{"formula": "OsRuAl4", "sg": "C2/m", "xc": "PET-OMAD-S (machine-learned potential)", "cell volume per atom [Å^3/atom]": 14}
{"formula": "ordered Hf0.5Zr0.5O2", "sg": "Pmmn", "xc": "LDA", "cell volume per atom [Å^3/atom]": 11}